Computed values

La2NiPdSb2 in P-6m2 | r2SCAN | volume: 24.8 Å³/atom
Ba3Sb2S7 in C2/c | r2SCAN+rVV10 | volume: 28.9 Å³/atom
Ac2O2CN2 in P-3m1, No. 164 | r2SCAN | volume: 18.3 Å³/atom
cerium yttrium thorium nitride Ce3Y2ThN6 in C2/m, No. 12 | r2SCAN | volume: 16.1 Å³/atom
La-Al compound LaAl in Pbcm, No. 57 | r2SCAN | volume: 26.7 Å³/atom
Nb-W compound Nb5W3 in P4/mmm, No. 123 | r2SCAN | volume: 17.1 Å³/atom
AgScSe2O6 in Pnma, No. 62 | r2SCAN | volume: 14.3 Å³/atom
Zr2VNi in P4/mmm | r2SCAN | volume: 17.6 Å³/atom